DFT results

Formula & Space group & Functional & Result \\
\hline
TiGeSiO6 & P1, #1 & DFT-HSE06 & formation energy -2.58 eV per atom \\
Li2MgCl4 & Imma, #74 & DFT-PBE & calculated band gap 5.33 eV \\